First-principles data

An ordered monolayer of the alkene C12H7F17 (Si-H* + R-CH=CH2 → Si-CH2CH2R*, R = 1H,1H,2H,2H-perfluorodecyl) on Si(111), with one H on each top Si atom (2.61 molecules per nm², 1 per cell) was studied in optB88-vdW on rev-vdW-DF2 geometries (remark: not checked against measurements), where its reaction energy per molecule relative to the uncoated surface and gas-phase molecules (negative = favorable) equals -2.47 eV.